Calculated properties

* Co2CuNi2Pd3 (Pmm2, #25): SevenNet-l3i5 (machine-learned potential) Θ_D (elastic) 346.8 K
* ordered Zn0.5Cd0.5Te (P-4m2, #115): vdW-DF-cx Θ_D (elastic) 185.2 K
* ordered In0.5Ga0.5AlO3 (Cm, #8): MACE-MPA-0 (machine-learned potential) Θ_D (elastic) 539.8 K
* Ge3HfN8Si2 (C2, #5): PET-MAD-S 1.6+D3(BJ) (machine-learned potential) Θ_D (elastic) 583.1 K
* ordered Rb0.5K0.5LaMg2O4 (I4/mmm, #139): MACE-MPA-0 (machine-learned potential) Θ_D (elastic) 415.8 K
* SnSiO4 (Pnc2): GGA-PBEsol Θ_D (elastic) 594.8 K
* Cs4I3Br (Pm-3m): GGA-PBEsol Θ_D (elastic) 97.49 K
* GeO8SiSnZr (Pmmm, #47): SevenNet-0 (machine-learned potential) Θ_D (elastic) 624.6 K
* CuInSSe (P3m1, #156): GGA-PBEsol Θ_D (elastic) 213.6 K
* ordered In0.2Al0.8P0.6As0.4 (Imm2, #44): MACE-MPA-0 (machine-learned potential) Θ_D (elastic) 390.9 K
* Ge8NiTiW2 (Pm, #6): PET-OMat-S (machine-learned potential) Θ_D (elastic) 357.1 K
* C2SiW (R3m, #160): GGA-PBEsol Θ_D (elastic) 540.2 K
* ordered Sc0.25In0.75N (Pm-3m, #221): DFT-LDA Θ_D (elastic) 548.9 K
* ordered BaI1.25Cl0.75 (Pm, #6): r²SCAN Θ_D (elastic) 149.9 K
* Cd4TeSe3 (P-43m): DFT-LDA Θ_D (elastic) 177.8 K
* ordered Mg1.5Zn0.5SO (Cmmm, #65): SevenNet-0 (machine-learned potential) Θ_D (elastic) 563.0 K
* HfSiC2 (P3m1): GGA-PBEsol Θ_D (elastic) 414.3 K
* ordered Ge1.5Sn1.5N4 (R-3m, #166): PET-OMAD-S (machine-learned potential) Θ_D (elastic) 605.8 K
* In5Al3AsPSb6 (Pm): GGA-PBEsol (remark: doubtful) Θ_D (elastic) 231.7 K
* ordered Al0.75In0.25 (Pm-3m, #221): PET-MAD-S 1.6 (machine-learned potential) Θ_D (elastic) 234.8 K
* Al4CoRu3 (Im-3m, #229): GGA-PBE Θ_D (elastic) 529.8 K
* ordered Ba0.5Ca0.5SnO3 (Fm-3m, #225): rigid-ion Morse (force field) Θ_D (elastic) 535.5 K
* ordered In0.75Ga0.25P (Amm2, #38): GGA-PBEsol Θ_D (elastic) 318.9 K
* HfGeSi4N8 (R3m): PET-OMAD-S (machine-learned potential) Θ_D (elastic) 850.3 K
* C7Hf3NNb5 (Amm2, #38): PET-MAD-S 1.6 (machine-learned potential) Θ_D (elastic) 611.8 K
* Cd8Te3SSe4 (R3m): Stillinger-Weber (force field) Θ_D (elastic) 229.6 K
* GeLaRu3Si (P63/mmc, #194): PET-OMAD-S (machine-learned potential) Θ_D (elastic) 375.4 K
* Al2SbAs (P-4m2): RPBE+D3 Θ_D (elastic) 327.8 K
* N6Nb2TaV3 (P-6, #174): PET-MAD-S 1.6 (machine-learned potential) Θ_D (elastic) 732.2 K
* TaMo (Pm-3m): PET-MAD-S 1.6 (machine-learned potential) Θ_D (elastic) 307.4 K
* ordered Cs0.5K0.5Sn2Cl5 (I422, #97): PET-OMAD-S (machine-learned potential) Θ_D (elastic) 140.4 K
* ordered CuAl0.5In0.5Se2 (I-4, #82): r²SCAN Θ_D (elastic) 264.4 K